Calculated properties

With DFT (PBEsol), we obtain for half-Heusler HfPtGe a bulk modulus of 164 GPa. With DFT (PBEsol), we obtain for the Ru-Co-Ni-Al compound RuCoNiAl (No. 216) a bulk modulus of 217 GPa. Calculations on AlInPSb (No. 8) with DFT (PBE) yield a bulk modulus of 54 GPa. Calculations on Mg6AlB3S12 (Pm) with PET-MAD-S 1.6 (machine-learned potential) yield a bulk modulus of 58 GPa. Calculations on Si3GeO8 (C2) with MACE-MPA-0 (machine-learned potential) yield a bulk modulus of 16 GPa. With PET-OMat-S (machine-learned potential), we obtain for Al2PN (No. 115) a bulk modulus of 120 GPa. With DFT (PBE), we obtain for the Sr-Ca-La compound SrCa4La3 (No. 229) a bulk modulus of 24 GPa. Calculations on the Fe-Ni compound Fe2Ni3 (No. 166) with MACE-MPA-0 (machine-learned potential) yield a bulk modulus of 180 GPa. Calculations on magnesium cadmium zinc oxide (Mg2CdZnO4) (No. 156) with DFT-LDA yield a bulk modulus of 130 GPa. Calculations on the Ag-Au-Zn compound Ag3Au5Zn8 (No. 221) with MACE-MPA-0 (machine-learned potential) yield a bulk modulus of 106 GPa. Calculations on In4Se3S (Pmn21) with PET-MAD-S 1.6+D3(BJ) (machine-learned potential) yield a bulk modulus of 29 GPa. With r2SCAN meta-GGA, we obtain for Si5GeN8 (No. 82) a bulk modulus of 264 GPa.